Simulation summary

HSE06 predicts that a Si dangling bond (backed by three C) with added OH near the interface of SiO2 on the polar faces of 4H-SiC (model 2) (depth 0.8 Å in the 4H-SiC, SiO2 on Si-face (0001), interface 1) (remark: one site in one model; shallow levels aren't counted; a lower structure may be missing; its depth differs with its charge) has a thermodynamically stable charge state over the entire 4H-SiC band gap of 0.00 e.